tetragonal zircon BiVO4; LC-ωPBE; calculated max. energy gap near EF: 8.606 eV; calculated E_gap (HOMO-LUMO): 8.606 eV